Calculated properties

Calculations on SrSbS3 (C2/m) with r2SCAN+rVV10 yield an energy above hull of 155 meV/atom, a cohesive energy of 3.85 eV/atom, a density of 3.77 g/cm³ and a formation energy with spin-orbit coupling of -1.047 eV/atom.